| Crystal | Space group | Theory | Remark | ΔH$_{mix}$ relative to MgLaCuP$_{2}$ (P3m1) and MgLaCuAs$_{2}$ (P3m1) [meV/atom] |
|---|---|---|---|---|
| monoclinic AsCuLaMgP | Cm, #8 | vdW-DF2 | doubtful: it includes the strain energy of another functional's geometry | 6.894 |